Simulation summary

amorphous SiO₂ with 4.1 OH/nm², tricarbonyl(trimethylenemethane)ruthenium adsorbed on a full inhibitor layer of (dimethylamino)dimethyl(octyl)silane (bound by SiMe2(nOct)(NMe2) + H* → SiC10H23* + C2H7N; 2.8 per nm²), 1.45 nm² supercell, gas pressure 10 Pa by transition-state theory on optB88-vdW//r2SCAN+rVV10 (remark: not checked against measurements; one patch of a glass that a learned potential made; the slab has a lower form; with estimated vibrations) => log10 of the equilibrium fractional coverage by the intact molecule, ignoring reactions (250 °C) -4.4
amorphous HfO₂ with 6.7 OH/nm², dimethylbis(methylcyclopentadienyl)hafnium adsorbed on a full inhibitor layer of acetylacetone (enol) (bound by Hacac + OH* → C5H7O2* + H2O; 3.3 per nm²), less one molecule per cell,, 1.19 nm² surface unit cell by r2SCAN+rVV10 (remark: one patch of a glass that a learned potential made) => shortest distance from the molecule's H to an inhibitor's H 2.03 Å, height of the precursor's Hf above the undisturbed layer's top heavy atom 2.3 Å, net Bader charge of the adsorbed molecule 0.00 e
bare Cu(111) slab, reaction SiH2(NEt2)2 → C8H21N2Si* + H* (by C-H scission; SiH2(NEt2)2 = bis(diethylamino)silane) at a full inhibitor layer of butanethiol (bound by BuSH → C4H9S* + ½ H2; 6.1 per nm²), 1.48 nm² supercell, gas pressure 10 Pa by transition-state theory on rev-vdW-DF2//r2SCAN+rVV10 (remark: not checked against measurements; a surface atom is drawn up, over an unknown barrier; from a constrained structure, not a true saddle; with estimated vibrations) => Arrhenius activation energy of the reaction from the adsorbed state (250 °C) 3.26 eV, log10 of the rate constant of the reaction from the adsorbed state in s⁻¹ (250 °C) -19.2, log10 of the reaction probability per collision (250 °C) -35.0
bare Ru(0001), reaction [C8H17S]* + HfCl4 → Cl* + [C8H17S]HfCl3 at a full inhibitor layer of 1-octanethiol (bound by OctSH → C8H17S* + ½ H2; 5.7 per nm²), less one molecule per cell,, 1.57 nm² cell, gas at 10 Pa by transition-state theory on optB88-vdW//r2SCAN+rVV10 (remark: not checked against measurements; from a constrained structure, not a true saddle; the products lie above the transition state; the reference layer relaxed to a lower form; the top may be a constrained point on the way into the layer; with estimated vibrations) => log10 of the net rate per site in s⁻¹, ignoring competing reactions (150 °C) -24.1, log10 of the net rate per site in s⁻¹, ignoring competing reactions (250 °C) -18.2, log10 of the net rate per site in s⁻¹, ignoring competing reactions (350 °C) -14.2
bare Mo(110) slab, reaction Ru(cymene)(chd) → C16H21Ru* + H* (by C-H scission; Ru(cymene)(chd) = (1,3-cyclohexadiene)(p-cymene)ruthenium), 1.12 nm² surface unit cell by r2SCAN+rVV10 (remark: crowded by its periodic images) => C-H distance at the transition state (a bond that the reaction breaks) 1.57 Å, lower bound on the transition state's imaginary frequency 735 cm-1, zero-point correction to the transition-state energy (relative to the separated reactants) -0.46 eV
TiN(111), with a full layer of O in the places of the next N, and H on one O in three, carrying the product of O-H* + Ru(EtCp)2 → O-Ru(EtCp)* + EtCpH, reaction Ru(EtCp)* + H2 → RuH(EtCp)* + H* (with that H on an atom that held the fragment), 0.93 nm² surface unit cell by rev-vdW-DF2//r2SCAN+rVV10 (remark: not checked against measurements; the precursor's own reaction is doubtful; the reference surface relaxed to a lower form) => activation barrier (from the adsorbed state) 0.59 eV, transition-state energy (relative to the separated reactants) 0.48 eV, reaction energy (from the separated reactants to the adsorbed products) 0.32 eV
bare W(110), reaction AlEt3 → AlEt2* + Et* (AlEt3 = triethylaluminium) at a full inhibitor layer of butanethiol (bound by BuSH → C4H9S* + ½ H2; 6.1 per nm²), 1.48 nm² cell by r2SCAN+rVV10 (remark: not checked against measurements; from a constrained structure, not a true saddle) => transition-state energy (relative to the separated reactants) 4.11 eV, activation barrier (from the adsorbed state) 4.63 eV, shift of the transition-state energy by the inhibitor (inhibited less uninhibited surface, each at its best site) 6.83 eV
amorphous Si₃N₄, surface groups: 4.3 NH₂/nm² + 4.3 NH/nm², reaction N-H* + Hf(NMe2)4 → N-Hf(NMe2)3* + HNMe2 (Hf(NMe2)4 = tetrakis(dimethylamido)hafnium) at a full inhibitor layer of benzoic acid (bound by PhCOOH + NH2* → C7H5O2* + NH3; 4.3 per nm²), less one molecule per cell,, 1.16 nm² surface unit cell by HSE06-D3(BJ)//r2SCAN+rVV10 (remark: not checked against measurements; a higher saddle may lie on the way; its edge-sharing tetrahedra may be unusually reactive; one patch of a glass that a learned potential made; the slab has a lower form) => transition-state energy (relative to the separated reactants) 3.22 eV, activation barrier (from the adsorbed state) 4.04 eV, shift of the transition-state energy by the inhibitor (inhibited less uninhibited surface, each at its best site) 4.15 eV
non-crystalline RuO₂ skin on Ru(0001) carrying 3.8 OH groups per nm² (native oxide of ruthenium, modelled), reaction Mo(NMe2)4 → C8H23MoN4* + H* (by C-H scission; Mo(NMe2)4 = tetrakis(dimethylamido)molybdenum), 1.57 nm² surface unit cell by r2SCAN+rVV10 (remark: one patch of a glass that a learned potential made) => Bader charge of the reacting Ru atom at the transition state 1.20 e, Bader charge of the reacting C atom at the transition state 0.63 e, Bader charge of the reacting H atom at the transition state -0.09 e
bare Ir(111), reaction HfCp(NMe2)3 → Hf(NMe2)3* + C5H5* (HfCp(NMe2)3 = (cyclopentadienyl)tris(dimethylamido)hafnium), 1.02 nm² cell, gas at 10 Pa by transition-state theory on rev-vdW-DF2//r2SCAN+rVV10 (remark: this method missed its lab check on sticking probabilities; crowded by its periodic images; the adsorbed molecule has a nearly broken bond; with estimated vibrations) => log10 of the rate constant of the reaction from the adsorbed state in s⁻¹ (250 °C) -3.1
CoSi₂(111) terminating in a Si-Co-Si sandwich layer, without adsorbates, reaction [C6H5N]H* + Hf(NMe2)4 → [C6H5N]Hf(NMe2)3* + HNMe2 (Hf(NMe2)4 = tetrakis(dimethylamido)hafnium) at a full inhibitor layer of aniline (bound by aniline → C6H6N* + H*; 3.6 per nm²), less one molecule per cell,, 1.10 nm² supercell, gas pressure 10 Pa by transition-state theory on r2SCAN+rVV10 (remark: not checked against measurements; an unconfirmed saddle; the true top may be higher; with estimated vibrations) => Arrhenius activation energy of the reaction from the adsorbed state (250 °C) 0.52 eV, log10 of the prefactor of the reaction from the adsorbed state in s⁻¹ (250 °C) 7.4, log10 of the rate constant of the reaction from the adsorbed state in s⁻¹ (250 °C) 2.4, log10 of the reaction probability per collision (250 °C) -8.6
clean C54-TiSi₂(001) surface, reaction Hf(MeCp)2Me2 → Hf(MeCp)2Me* + Me* (Hf(MeCp)2Me2 = dimethylbis(methylcyclopentadienyl)hafnium), 1.57 nm² supercell, gas pressure 10 Pa by transition-state theory on r2SCAN+rVV10 (remark: this method missed its lab check on sticking probabilities; other bonds change too; the saddle may be that of another motion; the slab has a lower form) => log10 of the reverse rate constant in s⁻¹ (250 °C) 3.9
amorphous MoO3 with 4.1 OH per nm² (a model of molybdenum's native oxide), tricarbonyl(trimethylenemethane)ruthenium adsorbed on a full inhibitor layer of pyridine (bound by pyridine → C5H4N* + H*; 2.0 per nm²), 1.46 nm² cell, gas at 10 Pa by transition-state theory on optB88-vdW//r2SCAN+rVV10 (remark: not checked against measurements; a structure isn't fully relaxed; one patch of a glass that a learned potential made; with estimated vibrations) => log10 of the equilibrium fractional coverage by the intact molecule, ignoring reactions (250 °C) -4.4